We ran DFT-r2SCAN on triclinic TaHf₂MnN₅ [P1̄, #2] and found that its calculated band gap is 1.2 eV.
When monoclinic InErCs₂Br₆ [C2/c, #15] is calculated with DFT-HSE06 (remark: 4f levels left out), the calculated band gap is 4.2 eV.